## Zr4InC2S (space group P-6m2, hexagonal), (11-20) face, 6.7 Å thick film
GGA-PBEsol results
density of states within about 0.2 eV of the Fermi level: 0.578 states/eV per atom

## Na2CrF4 (space group P21/c, monoclinic), (010) face, 14.0 Å thick film
SCAN+rVV10 results
largest spin moment on one atom: 3.723 μB

## Hg2Zn4S5Se (space group P3m1, trigonal), neutral vacant Zn site (Vac(Zn)) (site 2 of 4), vs. pure elements, 36 atoms/cell
DFT-LDA results
remark: doubtful: it includes the strain energy of another functional's geometry
formation energy: 3.34 eV

## Zr6N5 (space group C2/m, monoclinic), N-site O (O(N)) (site 1 of 3), 1 out of 15
r2SCAN+D3(BJ)-ATM results
remark: doubtful: it includes the strain energy of another functional's geometry
substitution energy: -1.22 eV

## Fe3Al2 (space group Fdd2, orthorhombic)
GGA-PBEsol results
lowest optical phonon at the zone centre (negative if imaginary): 63.38 cm⁻¹

## Au5Ag (space group P4/mmm, tetragonal)
r²SCAN results
lattice constant a: 2.926 Å
lattice constant c: 12.26 Å

## YRhSb (space group F-43m, cubic), Y-site Lu (Lu(Y)), 1 out of 8
r²SCAN results
lattice constant a: 6.511 Å
mean distance from the doped site to its 4 nearest neighbours: 2.789 Å
change in volume per atom: -0.472 %

## Cs2TaBr6 (space group P-3m1)
HSE results
remark: doubtful: it includes the strain energy of another functional's geometry
formation energy: -1.46 eV per atom